Simulation summary

In experiments on MoSe2 (2H, P63/mmc), the smallest direct gap is 1.69 eV (single crystal, 77 K, A exciton series limit, E perpendicular to c, exciton absorption series). Within HSE06+D3, 3R-MoSe$_2$ is found to have a computed smallest direct gap of 2.021 eV. Within HSE06 hybrid DFT, Ca$_2$SrTi$_2$O$_7$ in I4/mmm is found to have a computed smallest direct gap of 3.761 eV.